Zr₂V₃Al (R3̄m) by PBEsol+SOC → density of states within about 0.4 eV of the Fermi level 1.502 states/eV per atom
TiMoPd6 (Pmm2), neutral Pd vacancy (site 3 of 4), 32-atom cell by AM05 → density of states within about 0.4 eV of the Fermi level 0.709 states/eV per atom
Nb₃VN₅ (Cm) by TASK → density of states within about 0.4 eV of the Fermi level 0.308 states/eV per atom
Hf₃S₄Te₂ (P3̄m1), neutral V_Te, 36-atom supercell by DFT (LDA) → density of states within about 0.4 eV of the Fermi level 0.317 states/eV per atom
Sr₃Zr₂RuO₉ (P4/mmm), neutral V_O (site 2 of 4), 30-atom supercell by DFT (PBEsol) → density of states within about 0.4 eV of the Fermi level 0.196 states/eV per atom, spin polarisation near the Fermi level -29.26 %, net spin moment of the cell 1.931 μB, largest spin moment on one atom 0.620 μB
BaCu3O4 (Cmmm) by DFT (r2SCAN) → density of states within about 0.4 eV of the Fermi level 0.360 states/eV per atom, largest spin moment on one atom 0.000 μB
SrAuSi (P3̄m1), Ca_Sr, 1 in every 18 substituted by vdW-DF3-opt2 → density of states within about 0.4 eV of the Fermi level 0.626 states/eV per atom
Sc₄Zn₃Al (R3̄m), neutral Zn_Sc (8-fold site), 32-atom supercell by DFT (r2SCAN) → density of states within about 0.4 eV of the Fermi level 0.654 states/eV per atom